At the MACE-MPA-0 (machine-learned potential) level, rhombohedral CaPdSb₂O₆ in R3 shows an E_form of -1.5 eV/atom.
At the HSE06 level, monoclinic Cu₂CdSiSe₂Te₂ in C2 shows an E_form of -0.4 eV/atom.
According to BLYP, cubic Ti₂RhZn in Fm-3m (remark: doubtful: it includes the strain energy of another functional's geometry) has an E_form of -0.4 eV/atom.
At the PBEsol level, orthorhombic HgBe₃STe₃ in Amm2 shows an E_form of -0.4 eV/atom.
At the LDA level, rhombohedral TaTe₂H in R3m shows an E_form of -0.5 eV/atom.
According to PBEsol, MoPd3 in I4/mmm has an E_form of -0.1 eV/atom.
According to PBEsol, orthorhombic Na₆TePo₂ in Immm has an E_form of -0.8 eV/atom.
According to MS-PBEl, BaBeSi in Pnma (remark: doubtful: it includes the strain energy of another functional's geometry) has an E_form of -0.2 eV/atom.